Simulation summary

Li2MnO2F (C2/m)
functional: r2SCAN+U
theoretical least direct gap: 2.08 eV

La2RhN3 (Immm)
functional: r2SCAN+rVV10
magnetic moment: 0.00 μB/atom

LiBi2O5 (C2/c)
functional: DFT (r2SCAN)
volume: 14.2 Å³/atom

RbPSe2F2 (C2/c)
functional: r2SCAN+rVV10
magnetic moment: 0.00 μB/atom

NaAgTe (Pnma)
functional: a fit to the RPA's screening (on r2SCAN's bands)
inverse range of the screening: 1.17 Å⁻¹

Li2BeSi (F-43m)
functional: DFT (r2SCAN)
volume: 11.8 Å³/atom

HgAlS2 (P-1)
functional: r2SCAN+rVV10
formation energy: -0.84 eV/atom

ThBi2Te (Cmcm)
functional: vdW-DF-cx
magnetic moment: 0.00 μB/atom